Computed values

C2/c Cu6Sn5(001) on I4/mmm Ca2ZnN2(001) was studied in r2SCAN+rVV10, where its shortest distance across equals 1.93 Å and its interface dipole equals 2.85 eV. Within r2SCAN+rVV10, a cubic TiC (100)/tetragonal LaCuOS (001) stack (remark: this method failed a lab check: work of separation) is found to have a work of separation of 1.77 J/m². Within r2SCAN+rVV10 with HSE06 band edges, a vertical YOBr/WSTe heterostructure of monolayers is found to have an electron barrier from the lower sheet into the upper of 0.778 eV. Within r2SCAN, for its lowest face, rhombohedral Sc2CuAl3 (R-3m, no. 166) is found to have a surface energy of 1.52 J/m² and a work function of 3.88 eV. Within r2SCAN+rVV10, a hexagonal YB2 (10-11)/cubic Laves phase MgCu2 (100) stack is found to have a work of separation of 2.88 J/m², a shortest distance across of 2.14 Å and a contact potential of -1.03 eV. Ba2ZnGe2O7 (P-421m) was studied in r²SCAN, where its energy of formation equals -2.38 eV per atom. Within r2SCAN+rVV10, a rhombohedral Bi2Te3 (0001)/tetragonal Bi2O2Se (101) stack is found to have a work of separation of 0.315 J/m², a shortest distance across of 3.31 Å and an interface dipole of 0.174 eV. Within r2SCAN+rVV10 with HSE06 band edges, tetragonal Cu2CdSiTe4 (001) covered by trigonal BaMg2As2 (10-11) is found to have a valence offset (film less substrate) of 0.233 eV and a conduction offset (film less substrate) of 0.667 eV.